Simulation summary

r2SCAN+rVV10 with HSE06 band edges run on NaF (100) deposited on BeO2H2 (001) finished: valence band offset of the film with respect to the substrate = -0.836 eV, conduction band offset of the film with respect to the substrate = 0.397 eV
r2SCAN+rVV10 with HSE06 band edges run on MgCl2 (0001) deposited on InSe (0001) [P-6m2], fit 2 finished: valence band offset of the film with respect to the substrate = -3.31 eV, conduction band offset of the film with respect to the substrate = 2.59 eV